DFT results

Crystal & System & Theory & Remark & Result \\
\hline
aqueous-phase scission of the indium–arsenic bond in In(OH)$_2$(H$_2$O)-AsH$_2$ (a molecular model for InAs) by the HF$_2$⁻ ion & 3 added explicit waters, c(etchant) = 1 mol/L, via initial addition of the new group to the metal & ωB97M-V/C-PCM//B3LYP-D4 & this method missed its lab check; the vibrations don't confirm a saddle; includes the metal's uptake of water; the metal may hold too few waters & fourth transition-state free energy with respect to infinitely separated reactants (indium–arsenic bond cleavage, 25 °C) 4.2 kJ mol⁻¹ \\
Si–N bond cleavage in Si(OH)$_2$F-NHSiH$_3$ (a silicon nitride cluster model) by OH⁻ with N(CH$_3$)$_4$⁺ in aqueous solution & microsolvated by 3 additional H2O, c(preassociated etchant) = 1 mol/L, associative path & ωB97M-V/SMD//B3LYP-D4 & this method missed its lab check & fourth transition-state free energy with respect to infinitely separated reactants (silicon–nitrogen bond cleavage, 25 °C) -7.1 kJ mol⁻¹; ΔG$_{PC}$ relative to isolated reactants (T = 25 °C) -52.9 kJ mol⁻¹ \\
Si–N bond cleavage by F⁻ in the silicon nitride cluster model SiF$_3$-NHSiH$_3$ in aqueous solution & 2 extra explicit H2O, [etchant] = 1 M, associative pathway & ωB97M-V/C-PCM//B3LYP-D4 & this method missed its lab check & fourth transition-state free energy with respect to infinitely separated reactants (silicon–nitrogen bond cleavage, 25 °C) -56.7 kJ mol⁻¹; ΔG$_{PC}$ relative to isolated reactants (T = 25 °C) -71.8 kJ mol⁻¹ \\
the aqueous cleavage of the Si-N bond of SiF3-N(SiH3)2 (a cluster model of silicon nitride) by water (helped by acetic acid) & 3 further explicit waters, etchant at 1 mol/L, associative path & ωB97M-V/C-PCM//B3LYP-D4 & this method missed its lab check & fourth transition-state free energy with respect to infinitely separated reactants (silicon–nitrogen bond cleavage, 25 °C) 19.5 kJ mol⁻¹; ΔG$_{PC}$ relative to isolated reactants (T = 25 °C) -3.3 kJ mol⁻¹ \\
Si–N bond cleavage in Si(NH$_2$)F$_2$-N(SiH$_3$)$_2$ (a silicon nitride cluster model) by OH⁻ with N(CH$_3$)$_4$⁺ in aqueous solution & microsolvated by 3 additional H2O, c(preassociated etchant) = 1 mol/L, associative path & PBE0-D3(BJ)/SMD//B3LYP-D4 & this method missed its lab check & fourth transition-state free energy with respect to infinitely separated reactants (silicon–nitrogen bond cleavage, 25 °C) 10.5 kJ mol⁻¹; ΔG$_{PC}$ relative to isolated reactants (T = 25 °C) -71.6 kJ mol⁻¹ \\
the aqueous cleavage of the Zr-O bond of Zr(OH)3-OZr(OH)3 (a cluster model of ZrO2) by HF2⁻ & 1 further explicit water, etchant at 1 mol/L, a path on which the metal first binds the new group & LC-ωPBE-D3(BJ)/SMD//B3LYP-D4 & this method missed its lab check; in ωB97M-V/SMD it lies below a neighboring minimum, so is no barrier from that side; includes the metal's uptake of water; the metal may hold too few waters; with so few waters the separated reactants lie too high, so the etchant seems too reactive; forms with a further bridge, which can be much lower, were left out & fourth transition-state free energy with respect to infinitely separated reactants (zirconium–oxygen bond cleavage, 25 °C) -65.0 kJ mol⁻¹ \\
the aqueous cleavage of the Ge-O bond of GeF3-OSi(OH)3 (a cluster model of a silicate of Ge) by F⁻ & 3 further explicit waters, etchant at 1 mol/L, associative path & ωB97M-V/SMD//B3LYP-D4 & this method missed its lab check & fourth transition-state free energy with respect to infinitely separated reactants (germanium–oxygen bond cleavage, 25 °C) -54.8 kJ mol⁻¹; ΔG$_{PC}$ relative to isolated reactants (T = 25 °C) -83.9 kJ mol⁻¹ \\
the aqueous cleavage of the Si-O bond of SiF-O at a corner of the prism Si6O9, on the edge between its two triangles, whose other corners bear H (a cluster model of SiO2) by HF & 3 further explicit waters, etchant at 1 mol/L, associative path & PBE0-D3(BJ)/SMD//B3LYP-D4 & this method missed its lab check & fourth transition-state free energy with respect to infinitely separated reactants (silicon–oxygen bond cleavage, 25 °C) 47.8 kJ mol⁻¹; ΔG$_{PC}$ relative to isolated reactants (T = 25 °C) 24.5 kJ mol⁻¹ \\
aqueous-phase Si–N bond cleavage by H2O in the silicon nitride model cluster Si(NH$_2$)$_2$(OH)-NHSiH$_3$ & +2 explicit H2O, pure H2O, associative & r2SCAN-D4/SMD//B3LYP-D4 & this method missed its lab check & fourth transition-state free energy with respect to infinitely separated reactants (silicon–nitrogen bond cleavage, 25 °C) 22.9 kJ mol⁻¹; ΔG$_{PC}$ relative to isolated reactants (T = 25 °C) -41.5 kJ mol⁻¹ \\
the aqueous cleavage of the Si-N bond of Si(NHSiH3)(NH2)2-NHSiH3 (a cluster model of silicon nitride) by HF2⁻ with NH4⁺ & 3 further explicit waters, etchant at 1 mol/L, its parts already together, associative path & r2SCAN-D4/SMD//B3LYP-D4 & this method missed its lab check; in ωB97M-V/SMD it lies below a neighboring minimum, so is no barrier from that side & ΔG‡ of TS4 (H transfer) measured from the separated reactants at 25 °C -35.1 kJ mol⁻¹ \\
the aqueous cleavage of the Si-O bond of SiF3-OSi(OH)3 (a cluster model of SiO2) by HF2⁻ & 6 further explicit waters, etchant at 1 mol/L, associative path & PBE0-D3(BJ)/SMD//B3LYP-D4 & this method missed its lab check & fourth transition-state free energy with respect to infinitely separated reactants (silicon–oxygen bond cleavage, 25 °C) -17.7 kJ mol⁻¹; ΔG$_{PC}$ relative to isolated reactants (T = 25 °C) -39.2 kJ mol⁻¹ \\
Si–O bond-breaking reaction of the OH⁻ anion with the aluminum silicate cluster SiF$_3$-OAl(OH)$_2$(H$_2$O) in water & 3 extra explicit H2O, [etchant] = 1 M, associative pathway & LC-ωPBE-D3(BJ)/SMD//B3LYP-D4 & this method missed its lab check; no saddle was found, so a constrained structure stands in for it; includes the metal's uptake of water; the metal may hold too few waters; forms with a further bridge, which can be much lower, were left out & fourth transition-state free energy with respect to infinitely separated reactants (silicon–oxygen bond cleavage, 25 °C) -33.5 kJ mol⁻¹ \\